Simulation summary

## stage-1 rubidium graphite, at a pressure of 8 GPa
SevenNet-0 (machine-learned potential) results
volume: 12.1 Å³/atom